r2SCAN predicts that Ti at the Σ7(321)[1̄11] symmetric tilt GB in fcc Ir (Ir-site substitution, solute areal density 1.21 nm⁻²) (remark: the solute's site lies off the boundary plane) has a minimum Ti–Ir separation of 2.62 Å, a QTAIM (Bader) atomic charge of the Ti solute of 1.63 e and an extra boundary-normal displacement of the grains compared with the clean boundary (positive = expansion) of 0.01 Å.